When Na2PaMoO6 [C2/m] is calculated with DFT-r2SCAN, the distance between the nearest molybdenum and oxygen atoms is 1.89 angstrom, the distance between the nearest protactinium and oxygen atoms is 2.13 angstrom and the distance between the nearest sodium and oxygen atoms is 2.39 angstrom. When tetragonal BaYCuCoO5 [P4/nmm, #129] is calculated with r2SCAN+U, the Ba 5p orbital occupancy per atom is 5.9, the mean energy of the filled barium 5p states measured from the valence band edge is -11.39 eV, the Y 4d orbital occupancy per atom is 1.2, the mean energy of the filled yttrium 4d states measured from the valence band edge is -3.21 eV, the Cu 3d orbital occupancy per atom is 9.2 and the mean energy of the filled copper 3d states measured from the valence band edge is -3.67 eV. We ran r2SCAN shifted to the HSE06 gap on rhombohedral K4BaV6O18 [R3c, #161] and found that its n(0) is 1.84, its high-frequency dielectric constant ε_∞ is 3.40, its index of refraction at 589 nm is 1.89, its birefringence Δn at long wavelengths is 0.020, its birefringence value (Δn) at λ = 589 nm is 0.024 and its V-number is 23. When orthorhombic Sr3Al2Sn2 [Immm, #71] is calculated with DFT-r2SCAN, the average Bader charge of Sr is 1.35 e and the average Bader charge of Sn is -2.11 e.